Simulation summary

an O vacancy with added N near the interface of amorphous HfO2 on monolayer WS2, 1.1 Å into the amorphous HfO2 from interface 1 by r²SCAN+rVV10 (remark: one site in one model; the same calculation in HSE06 missed its lab check) => CTL (+1/-1) referenced to the VBM of single-layer WS2 1.32 eV